Computed values

RbV2O13I3 (Ima2, No. 46) by r2SCAN meta-GGA => nearest neighbours (V–O) 1.61 Å, nearest neighbours (I–O) 1.79 Å, nearest neighbours (Rb–O) 2.87 Å
HfY2P3 (P-3m1, No. 164) by r2SCAN meta-GGA => nearest neighbours (Hf–P) 2.67 Å, nearest neighbours (Y–P) 2.79 Å
Mg2BaH6 (P4/mmm, No. 123) by r2SCAN meta-GGA => nearest neighbours (Mg–H) 1.80 Å, nearest neighbours (Ba–H) 2.69 Å
Bi4Au3Gd3 (I-43d, No. 220) by r2SCAN+rVV10 => nearest neighbours (Au–Bi) 2.86 Å, nearest neighbours (Gd–Au) 3.09 Å
CoTi3 (Pnma, No. 62) by r2SCAN meta-GGA => nearest neighbours (Ti–Co) 2.39 Å
HfTi (Cmcm) by r2SCAN meta-GGA => nearest neighbours (Ti–Ti) 2.73 Å, nearest neighbours (Hf–Ti) 2.93 Å
IrV12Si3 (Pmmm, No. 47) by r2SCAN meta-GGA => nearest neighbours (V–V) 2.28 Å, nearest neighbours (V–Si) 2.60 Å, nearest neighbours (V–Ir) 2.61 Å
HfMoGa2 (Pnma) by r2SCAN meta-GGA => nearest neighbours (Ga–Ga) 2.55 Å, nearest neighbours (Mo–Ga) 2.63 Å, nearest neighbours (Hf–Ga) 2.74 Å
Ca2Pd6Ge (P-3m1) by r2SCAN meta-GGA => nearest neighbours (Pd–Ge) 2.44 Å, nearest neighbours (Ca–Pd) 2.95 Å
Y4Cu3O4S4 (I-42m) by r2SCAN meta-GGA => nearest neighbours (Y–O) 2.22 Å, nearest neighbours (Cu–S) 2.34 Å
InLiKCl3 (P21/m, No. 11) by r2SCAN+rVV10 => nearest neighbours (Li–Cl) 2.31 Å, nearest neighbours (In–Cl) 2.76 Å, nearest neighbours (K–Cl) 3.07 Å
Au3LaGe2 (C2/m, No. 12) by r2SCAN meta-GGA => nearest neighbours (Au–Ge) 2.52 Å, nearest neighbours (La–Au) 3.08 Å, nearest neighbours (La–Ge) 3.23 Å
MgNaHSe (R-3m, No. 166) by r2SCAN meta-GGA => nearest neighbours (Mg–H) 1.81 Å, nearest neighbours (Na–H) 2.55 Å, nearest neighbours (Mg–Se) 2.57 Å, nearest neighbours (Na–Se) 3.04 Å
MnYSr2O5 (Cmc21, No. 36) by r2SCAN+U => nearest neighbours (Mn–O) 1.91 Å, nearest neighbours (Y–O) 2.20 Å, nearest neighbours (Sr–O) 2.44 Å
Au2Y3Si4 (C2/m, No. 12) by r2SCAN meta-GGA => nearest neighbours (Si–Si) 2.32 Å, nearest neighbours (Au–Si) 2.40 Å, nearest neighbours (Y–Si) 3.07 Å
Au3Ag4Pt2 (C2/m, No. 12) by r2SCAN meta-GGA => nearest neighbours (Pt–Au) 2.82 Å, nearest neighbours (Pt–Pt) 2.82 Å, nearest neighbours (Pt–Ag) 2.84 Å, nearest neighbours (Ag–Au) 2.86 Å
BiCdSb (C2, No. 5) by r2SCAN+rVV10 => nearest neighbours (Cd–Sb) 2.81 Å, nearest neighbours (Cd–Bi) 2.89 Å
MnPb2O4 (P-421c, No. 114) by r2SCAN+U => nearest neighbours (Mn–O) 1.89 Å, nearest neighbours (Pb–O) 2.21 Å
ScCuCsBr6 (P1, No. 1) by r2SCAN+rVV10 => nearest neighbours (Cu–Br) 2.43 Å, nearest neighbours (Sc–Br) 2.53 Å, nearest neighbours (Cs–Br) 3.61 Å
HfPdBaSe3 (Cmcm, No. 63) by r2SCAN meta-GGA => nearest neighbours (Pd–Se) 2.51 Å, nearest neighbours (Hf–Se) 2.75 Å, nearest neighbours (Ba–Se) 3.23 Å
Ba2Np3S8 (C2/m) by r2SCAN+rVV10 => nearest neighbours (Np–S) 2.65 Å, nearest neighbours (Ba–S) 3.08 Å
MgCaBaCl6 (P-31c, No. 163) by r2SCAN+rVV10 => nearest neighbours (Mg–Cl) 2.51 Å, nearest neighbours (Ca–Cl) 2.71 Å, nearest neighbours (Ba–Cl) 3.07 Å
scheelite lanthanum niobate by r2SCAN meta-GGA => nearest neighbours (Nb–O) 1.87 Å, nearest neighbours (La–O) 2.51 Å
GaPbBrCl4 (C2/m, No. 12) by r2SCAN+rVV10 => nearest neighbours (Ga–Cl) 2.18 Å, nearest neighbours (Pb–Br) 2.82 Å
RuCa2B10 (Pbam, No. 55) by r2SCAN meta-GGA => nearest neighbours (B–B) 1.66 Å, nearest neighbours (Ru–B) 2.21 Å, nearest neighbours (Ca–B) 2.91 Å
Pt2MgSc2 (P4/mbm, No. 127) by r2SCAN meta-GGA => nearest neighbours (Sc–Pt) 2.73 Å, nearest neighbours (Mg–Pt) 2.87 Å
NaCa2C3H (P4/mbm) by r2SCAN meta-GGA => nearest neighbours (C–C) 1.33 Å, nearest neighbours (Na–H) 1.94 Å, nearest neighbours (Ca–H) 2.54 Å
Pt2CeGeSi (P4/nmm, No. 129) by r2SCAN meta-GGA => nearest neighbours (Pt–Si) 2.39 Å, nearest neighbours (Pt–Ge) 2.53 Å, nearest neighbours (Ce–Ge) 3.25 Å
Al12La (I4/mmm, No. 139) by r2SCAN meta-GGA => nearest neighbours (Al–Al) 2.65 Å, nearest neighbours (La–Al) 3.30 Å
K2ZrI2Br4 (C2/m) by r2SCAN+rVV10 => nearest neighbours (Zr–Br) 2.63 Å, nearest neighbours (Zr–I) 2.88 Å, nearest neighbours (K–Br) 3.39 Å
YLaAs (I4/mmm, No. 139) by r2SCAN+rVV10 => nearest neighbours (Y–As) 2.92 Å, nearest neighbours (La–La) 3.02 Å
Zn2AuMg4Ba (R-3m, No. 166) by r2SCAN meta-GGA => nearest neighbours (Mg–Au) 2.62 Å, nearest neighbours (Mg–Zn) 2.70 Å, nearest neighbours (Ba–Mg) 3.67 Å